According to HSE06 on r²SCAN geometries, the inclusion of four hexagonally stacked layers on (111) in SiC [F-43m] (both faces together, repeated every 55 Å) (remark: not checked against measurements; not converged with the faults' spacing) has a calculated bandgap narrowing of 0.148 eV, a VBM shift relative to the perfect crystal of 0.146 eV and a conduction band minimum relative to that of the pristine bulk of -0.002 eV.
According to DFT-HSE06, W-substitutional Si in freestanding ML 2H-WS₂ (remark: such values missed their lab check) has a (0/−) charge transition level above the VBM of 1.28 eV, a (0/−) charge transition level below the CBM of 1.08 eV, an ε(0/-1) vs. vacuum of -4.83 eV, a (−/2−) charge transition level above the VBM of 2.07 eV, a (−/2−) charge transition level below the CBM of 0.29 eV and an ε(-1/-2) vs. vacuum of -4.04 eV.